Mg$_{2}$Pd$_{5}$Au$_{5}$ (space group C2/m), neutral magnesium-on-palladium antisite (next to 6 Au, 2 Mg and 4 Pd), 36-atom cell; DFT-r2SCAN; avg. 1NN radial relaxation around the defect (+ outward, − inward): 0.003 Å; maximum atomic displacement in the host lattice: 0.096 Å